HfZrTa2W4C8 [P-1, no. 2] by PET-OMAD-S (machine-learned potential) => shear modulus (Hill average) 178.1 GPa, Young's modulus (Hill average) 447.5 GPa, highest zone-centre vibration of the computed cell 740.7 cm⁻¹, energy of mixing from HfTaW2C4 and ZrTaW2C4 in the C2/m structure 0.011 meV/atom, Poisson's ratio (Hill average) 0.257, longitudinal speed of sound in a polycrystal 6.247 km/s
Ni2AuZn, (100) film, about 8 Å thick (on the ordered crystal's own axes), with Pt for the outermost Au by HSE12s => spin polarisation near the Fermi level 20.50 %, largest spin moment on one atom 1.028 μB
Fr2KFeF6 [Fm-3m], Ag substituting for K, 1 in 4 by PBEsol => lattice constant a 9.022 Å, mean distance from the doped site to its 6 nearest neighbours 2.519 Å, change in volume per atom -1.997 %
MnCo7 [Fm-3m, no. 225], point defect V_Co^{0} (next to 10 Co and 2 Mn), 32-atom cell by r²SCAN => mean outward shift of the defect site's first shell of neighbours -0.027 Å, largest shift of a host atom 0.106 Å
Ru4Co4Si3Ge [Pm, no. 6] by r²SCAN => volume 12.1 Å³ per atom
YSc4In3N8 [Pm, no. 6], point defect P_N (site 5 of 8), 1 in 16 by r²SCAN => substitution energy 2.47 eV
TiHf2TaSe8 [P2/m], Te substituting for Se (site 2 of 4), 1 in 16 by r2SCAN+D3(BJ) => lattice constant a 6.327 Å, lattice constant b 3.652 Å, lattice constant c 12.46 Å, mean distance from the doped site to its 3 nearest neighbours 2.800 Å, change in volume per atom 1.665 %
(100)-oriented Hf4VN4 surface [I4/m, no. 87], 13.8 Å film by r²SCAN => surface energy 2.12 J/m²
LiMg3W2Pd18 [I4mm] by HSE06 => volume 15.0 Å³ per atom
Ta2MoSe4Te2 [P3m1, no. 156], point defect Cl_Te (site 2 of 2), 1 in 8 by rVV10 => substitution energy -0.83 eV
cesium nickel trifluoride [R3m, no. 160], point defect V_Ni^{0} (site 2 of 2), 30-atom cell, from the pure elements by PBEsol => defect formation energy 1.90 eV
Hf2CSi [P63/mmc], (11-20) surface, 4.9 Å film by PBEsol => work function 3.35 eV